Calculated properties

bixbyite diindium trioxide (Ia-3, #206), substitutional Cr impurity at the In site, charge 0, spin 3/2, on the In site with 6 O at a mean 2.18 Å, about S6 symmetry, nucleus: In with 6 O at 2.13 to 2.23 Å, 3.31 Å from the atom with the most spin, mean of 6 alike; r2SCAN on HSE06 geometries; C_Q(¹¹⁵In): 117 MHz; spin density integrated over the atom's Voronoi cell: 0.006 electrons
monoclinic indium gallium zinc oxide (InGaZnO4) (P2/m, #10), complex of a substitutional Hf impurity at the In site and a native O interstitial, Ga and Zn ordered in rows, charge +2, spin 1/2, on the In site with 6 O at a mean 2.19 Å, about Cs symmetry, nucleus: In with 6 O at 2.16 to 2.24 Å, 4.76 Å from the atom with the most spin; r2SCAN on HSE06 geometries; C_Q(¹¹⁵In): 177 MHz; spin density integrated over the atom's Voronoi cell: 0.000 electrons